Sr5Nb3O12F in P63/m was studied in HSE06, where its calculated electronic band gap equals 6.0 eV.